DFT results

Within PBEsol at r2SCAN's lattice, C on Si's site next to P on Si's site in beta-Si3N4 (P63/m) (charge 0, C1 symmetry) is found to have a minimum P-N bond distance at the defect site of 1.550 Å and a ⟨d(C–N)⟩ over 3 N neighbors of the defect C of 1.443 Å.